First-principles data

Calculations on oxygen-vacancy–sulfur complex near the amorphous SiO<sub>2</sub>/amorphous InGaZnO<sub>4</sub> interface (model no. 2) (1.7 Å deep in a-SiO<sub>2</sub>, measured from interface 1) with r²SCAN (remark: one site in one model; a metastable level in HSE06; the same calculation in HSE06 missed its lab check) yield a trap energy E<sub>T</sub> − E<sub>V</sub> for the +2/+1 transition, with respect to the a-InGaZnO<sub>4</sub> valence band of 1.02 eV and a trap energy E<sub>T</sub> − E<sub>V</sub> for the +1/0 transition, with respect to the a-InGaZnO<sub>4</sub> valence band of 0.13 eV.
With HSE, we obtain for V_O with added H near the a-Al<sub>2</sub>O<sub>3</sub>/a-InGaZnO<sub>4</sub> interface (0.2 Å deep in a-InGaZnO<sub>4</sub>, measured from interface 1) (remark: one site in one model; one charge is only metastable; the passivant doesn't stay bonded at the defect; its depth differs with its charge; this method missed its lab check) a trap energy E<sub>T</sub> − E<sub>V</sub> for the +3/+2 transition, with respect to the a-InGaZnO<sub>4</sub> valence band of 3.93 eV.
With r²SCAN, we obtain for O vacancy in the vicinity of the a-InGaZnO<sub>4</sub>/a-HfO<sub>2</sub> interface (6.3 Å deep in a-InGaZnO<sub>4</sub>, measured from interface 1) (remark: one site in one model; one charge is only metastable; the glass itself may hold the carrier; a nearby site is lower; a lower state of another sort isn't counted; a lower structure may be missing; the same calculation in HSE06 missed its lab check) a trap energy E<sub>T</sub> − E<sub>V</sub> for the +2/+1 transition, with respect to the a-InGaZnO<sub>4</sub> valence band of 2.20 eV.